[r²SCAN-D4//ωB97X-D3(BJ)] the gas-phase dissociative ionization e⁻ + GeMe3(OPh) → GeMe3⁺ + OPh + 2 e⁻ (remark: not checked against measurements): thermochemical threshold E_th(0 K) = 9.50 eV
[LC-ωPBE-D3(BJ)/SMD//B3LYP-D4 with no outer waters] aqueous-phase conversion of [TeOF4(OH)]⁻ to [TeOF5]⁻ by HF with release of H2O (remark: not checked against measurements, and ωB97M-V/SMD's mean absolute error on binding constants is 8.1 log units): log K_eq at 25 °C = 1.3
[LDA] polar Pca2₁ phase of ZrO2 with 3.12 cat.% Mg and 6.25 cat.% Ta, stress-free, one quasi-random Zr29Ta2MgO64 cell, single domain, axis 1 the long one and 3 along the polarization as counted from fluorite (remark: not checked against measurements): elastic tensor component C11 = 394 GPa, elastic tensor component C22 = 388 GPa, elastic tensor component C33 = 370 GPa, elastic tensor component C23 = 130 GPa, elastic tensor component C13 = 123 GPa, elastic tensor component C12 = 160 GPa
[r²SCAN with HSE06 band edges] wurtzite beryllium monoxide, titanium at the beryllium position (Ti_Be) (remark: less sure for a partly filled d or f shell; an unsure finite-size correction; the host's gap may be too narrow; this method missed its lab check): (-2/-4) level relative to the valence band maximum = 9.20 eV, (-2/-4) level's depth below the conduction band minimum = 0.36 eV